TiGe2 in contact with N-terminated diamond(111) was studied in r2SCAN meta-GGA, where its interfacial energy γ equals 4.61 J/m².

Pt3Sn on AlGaN2(10-10) was studied in r2SCAN meta-GGA, where its interfacial energy γ equals 1.80 J/m².

Within r2SCAN meta-GGA, GdSi2 on AlN(000-1) is found to have an interfacial energy γ of 1.16 J/m².

Within r2SCAN meta-GGA, YGa in contact with InAs(110) is found to have an interfacial energy γ of -0.72 J/m².

Within r2SCAN meta-GGA, YSb in contact with β-Ga2O3(-201) is found to have an interfacial energy γ of -2.66 J/m².

Within r2SCAN meta-GGA, YTe in contact with Si(110) is found to have an interfacial energy γ of 0.56 J/m².

W2B in contact with GaN(000-1) was studied in r2SCAN meta-GGA, where its interfacial energy γ equals 2.59 J/m².

Within r2SCAN meta-GGA, Mg in contact with 4H-SiC(000-1) is found to have an interfacial energy γ of 1.09 J/m².